DFT results

formula; case; method; remark; result
SiCl₂(CH₃)₂/Ni(111); -; r²SCAN+rVV10//rev-vdW-DF2; the same calculation in rev-vdW-DF2 missed its lab check on binding energies; "adsorption free energy in the harmonic approximation at 200 °C and 10 Pa 0.54 eV; adsorption free energy in the harmonic approximation at 300 °C and 10 Pa 0.78 eV; adsorption free energy in the harmonic approximation at 400 °C and 10 Pa 1.01 eV"
AlN(10-10), with one OH on each top Al and one H on each top N; reaction O-H* + Hf(NMe2)4 → O-Hf(NMe2)3* + HNMe2 (first ligand exchange), 0.93 nm² cell; r²SCAN+rVV10; -; length of the newly formed Hf-O bond in the product 1.93 Å
amorphous Al₂O₃ with 7.2 OH/nm²; "reaction BuPO3H2 → O2P(OH)Bu* + H* (by O-H scission; BuPO3H2 = butylphosphonic acid), 1.11 nm² cell, gas at 10 Pa"; transition-state theory on ωB97M-V//r²SCAN+rVV10; "r2SCAN+rVV10 missed its lab check on sticking probabilities; one patch of a glass that a learned potential made; other bonds change too; the product can fall back, so it assumes a further step that takes 1 s; the slab has a lower form; with estimated vibrations"; "log10 of the site-normalised net rate (s⁻¹) at 150 °C, parallel reactions not considered -0.9; log10 of the site-normalised net rate (s⁻¹) at 250 °C, parallel reactions not considered -0.3; log10 of the site-normalised net rate (s⁻¹) at 350 °C, parallel reactions not considered 0.1; log10 of the site-normalised net rate (s⁻¹) at 450 °C, parallel reactions not considered -0.1"
organosilicate glass (SiCOH) with CH3/Si = 1 (Si₂₂C₂₂O₃₃H₆₆ model); reaction Si-CH3 + NH3 → Si-NH2 + CH4 of one molecule with one Si-CH3 bond, at one 1.85 Å bond picked as typical, with the attacked Si bonded to 3 O and 1 C, and the leaving C to 3 H and 1 Si at angles of 110°, 111° and 112° to the bond; rev-vdW-DF2 on r²SCAN+rVV10 geometries; "not checked against measurements; the glass is a bond-switching model"; pre-reactive complex energy relative to the separated reactants (free molecule and empty glass) 0.17 eV
the reaction Pt(CH3)3Cp(g) + 5/2 SiH2Cl2(g) → PtSi(s) + CpH(g) + 3/2 SiCl2(g) + 3/2 C2H4(g) + 5/2 H2(g) + 2 HCl(g); -; r²SCAN+rVV10//rev-vdW-DF2; this method missed its lab check, putting depositions too far uphill; "reaction energy (electronic) 3.16 eV; ΔrG at 200 °C, pi = 1 bar for every gas -0.34 eV; ΔrG at 300 °C, pi = 1 bar for every gas -0.98 eV; ΔrG at 400 °C, pi = 1 bar for every gas -1.61 eV"
V_O with two trapped H atoms in a-InGaZnO₄ quenched at 270 K/ps; Fermi level at the conduction band minimum, against ½O2 and ½H2; DD-PBE0; "a learned potential made the glass; not checked against measurements"; "root-mean-square deviation of the formation energy from its site average, charge +2 0.57 eV; root-mean-square deviation of the formation energy from its site average, charge 0 0.73 eV"
two-atom system of uncharged He and Ar in free space; lowest electronic state found, relative to the separate atoms; scalar-relativistic PBE0; the same calculation in r2SCAN missed its lab check on noble gases' repulsion below 80 eV; "interaction energy ΔE_int at 0.25 Å 622.6 eV; interaction energy ΔE_int at 0.3 Å 439.8 eV; interaction energy ΔE_int at 0.35 Å 317.2 eV; interaction energy ΔE_int at 0.4 Å 231.9 eV; interaction energy ΔE_int at 0.45 Å 171.8 eV; interaction energy ΔE_int at 0.5 Å 129.2 eV"
OsO₄ adsorbed on silanol-terminated α-cristobalite SiO₂(101), 4.9 single (non-geminal) silanols per nm²; coverage 0.61 per nm², intact; r²SCAN+rVV10; -; "adsorption-induced deformation energy of the surface 0.08 eV; adsorbate strain energy (distortion/interaction analysis) 0.07 eV; interaction energy of adsorbate and substrate frozen in their adsorbed geometries -0.62 eV; nonlocal dispersion contribution to the adsorption energy -0.18 eV; ZPE change on adsorption 0.02 eV; top harmonic vibrational wavenumber of the adsorbate 1022 cm^-1"
intermediate of the gas-phase ligand exchange Cu(iPr-amd) + Al(CH3)3 → Cu(CH3) + Al(iPr-amd)(CH3)2; "singlet, with both the old and the new bonds; iPr-amd: N,N'-diisopropylacetamidinate"; ωB97X-D3(BJ); -; "Al–N distance (bond formed in the reaction) 1.97 Å; Mayer bond order of the Al–N bond formed in the reaction 0.64"
reaction Ir(hfac)(CO)2* → Ir(CF3C(O)CC(CF3)O)(CO)2* + H* on Ir(211); hfac: hexafluoroacetylacetonate; harmonic transition-state theory on rev-vdW-DF2; this method missed its lab check on barriers; "log10 of the forward rate constant in s⁻¹ at 200 °C -2.0; log10 of the forward rate constant in s⁻¹ at 300 °C 0.7; log10 of the forward rate constant in s⁻¹ at 400 °C 2.7; 300 °C reverse rate constant per site at unit coverages, log10(k/s⁻¹) -1.2; reactive sticking coefficient at 300 °C (log10) 0.0"
gaseous CHBrI2; name: bromodiiodomethane; ωB97X-D3(BJ); -; "q_Hirshfeld(C) -0.10 e; q_Hirshfeld(H) 0.06 e; q_Hirshfeld(Br) -0.01 e; Hirshfeld charge per I atom 0.03 e"
aluminum-doped ZrO₂ in the polar Pca2_1 phase, Al on 6.25% of cation sites with compensating V_O on 1.56% of O sites; clamped to the polar phase's (111) plane at +2% biaxial strain, in its own lowest orientation, one quasi-random Zr30Al2O63 cell; GGA-PBEsol; "not checked against measurements; the best-oriented polar phase is strongly distorted"; "smallest pseudocubic lattice constant 5.067 Å; middle pseudocubic lattice parameter 5.074 Å; length of the longest pseudocubic cell edge 5.285 Å"